First-principles data

crystal; space group; system; functional; remark; result; measured
Al12Si; Im-3; -; r²SCAN; -; net moment 0.0 μB per atom; -
A15 V3Sb; -; (221)-oriented surface; GGA-PBEsol; -; work function 4.1 eV; -
HfCa2O4; Pbca; -; r²SCAN; -; "hole self-trapping energy 0.78 eV; depth of the self-trapped hole's level 1.96 eV"; -
Ta48CrSi15; P1; -; r²SCAN; the magnetic order is undecided; net moment 0.0 μB per atom; -
ZnB2O4; R-3; Co-for-Zn substitution; r²SCAN, against HSE06's band edges; -; "defect's donor level, below the conduction-band bottom 5.17 eV; defect's acceptor level, above the valence-band top 5.78 eV; depth of Co's deepest level 1.83 eV"; -
Ba3OSe2; P4/nmm; -; HSE; -; calculated band gap 3.0 eV; -
betaII-MnLi2SiO4; -; -; r²SCAN+U; -; "largest atomic moment 4.08 μB; magnetisation 0.00 T; lead of parallel spins over the best other order -5 meV per magnetic atom"; -
Ti6Cu2O13; C2/m; -; r²SCAN+U; -; energy of formation -2.9 eV per atom; -
TcScC2; R3m; -; r²SCAN; -; "density 6.39 g/cm³; energy above competing phases 109 meV/atom; cohesive energy 6.73 eV/atom; states at Fermi level 0.08 per eV per atom"; -
Bi12SiO20; I23; -; r²SCAN; -; "density 9.07 g/cm³; energy above competing phases -13 meV/atom; cohesive energy 4.13 eV/atom"; density = 9.194 g/cm³ (sellenite, single crystal)
Co2Si-type Ni2Ge; -; (100)-oriented surface; r²SCAN; on (100), next to Ni; "barrier to splitting gaseous H2O in r2SCAN 0.50 eV; barrier to splitting adsorbed H2O in r2SCAN 1.13 eV; transition-state energy for splitting H2O in r2SCAN 0.5 eV; energy of H2O's fragments side by side in r2SCAN 0.20 eV"; -
NASICON-type NaZr2As3O12; -; -; HSE; -; calculated band gap 6.0 eV; -
SnPb3Al2Zr8MgN4; Pmn2_1; -; r²SCAN; -; "density 7.42 g/cm³; energy above competing phases 90 meV/atom; cohesive energy 5.47 eV/atom; states at Fermi level 0.38 per eV per atom"; -
Al3In3SiS8; P-1; -; HSE; -; calculated band gap 2.4 eV; -
TaK2NCl4; P4mm; -; r²SCAN+rVV10; -; "density 3.45 g/cm³; cohesive energy 4.31 eV/atom"; -
Ca8Ga2As2Se7; P-3m1; neutral Se vacancy; r²SCAN+rVV10; -; change of the net moment by a vacancy 0.00 μB; -